First-principles data

When monoclinic HfSnO₄ in P2₁/m, #11 is calculated with PBE, the energy of formation is -2.5 eV/atom. When cubic ordered Si₀.₁₂₅Ge₀.₈₇₅ in P4̄3m, #215 is calculated with Tersoff (force field), the highest zone-centre vibration of the computed cell is 411.4 cm⁻¹ and the energy of mixing from Ge and Si in the Fd-3m structure is 3.595 meV/atom. When a monoclinic ordered Ge₀.₅Si₀.₅O₂(100) slab in P2₁, #4 (4.3-Å-thick slab) is calculated with r2SCAN, the mean distance to the nearest neighbour is 1.644 Å, the distance between the film's outermost nuclei is 2.326 Å and the shortest distance between two atoms is 1.596 Å. We ran PW91 on the (111) surface of L12 Ni3Mn in Pm-3m (8.1 Å film) and found that its net moment is 1.3 μB/atom. We ran PBEsol on a neutral vacant vanadium site (Va_V) (site 2 of 2) in orthorhombic NbV₃O₈ in Cmmm, #65 (24-atom host supercell) and found that its mean outward shift of the defect site's first shell of neighbours is 0.166 Å and its largest shift of a host atom is 0.186 Å. Measurements on AlN (P63mc) find a formation enthalpy of -318 kJ/mol, or -1.65 eV/atom (hexagonal, 298.15 K). We ran PBE on wurtzite AlN in P63mc (remark: doubtful: it includes the strain energy of another functional's geometry) and found that its energy of formation is -1.4 eV/atom. Experiment gives Nb2O5 (phase not stated) an ionisation energy of 7.79 eV. When an orthorhombic Nb₂O₅(010) slab in Pmmn, #59 (19.3-Å-thick slab) is calculated with PBE, the ionization energy is 5.8 eV. We ran r2SCAN+rVV10 on a β-Pt₂Si(101̄0) slab (22.5-Å-thick slab) (remark: doubtful: it includes the strain energy of another functional's geometry) and found that its surface energy is 1.9 J/m2. When a neutral S antisite on the W site (SW) in a sheet of WS₂ (36-atom host supercell) is calculated with PBEsol, the ionization energy is 5.3 eV. We ran PBEsol on the (10-10) surface of HfNi2Sb in P63/mmc (10.8 Å film) and found that its work function is 3.9 eV. When F on the O site (FO) in sinoite (Si₂N₂O) (1 out of 6) is calculated with LDA, the net spin moment of the cell is 0.926 μB and the largest spin moment on one atom is 0.123 μB. We ran HSE06@PBE on a film with its surfaces parallel to the (110) planes of BeSnP₂ (ca. 10 Å thick, in the ordered crystal's own setting) and found that its ionization energy is 5.6 eV.